* V_O with 2 added H near the m-HfO2(001)/a-SiO2 interface, depth in a-SiO2 = 2.0 Å, relative to interface 1: r²SCAN (remark: one site in one model; a nearby site is lower; a lower state of another sort isn't counted; not checked against measurements) binding energy (positive if bound) relative to 2 separate atoms of interstitial H 3.2 Å into the amorphous SiO2 (Fermi level at the CBM of monoclinic HfO2) 1.02 eV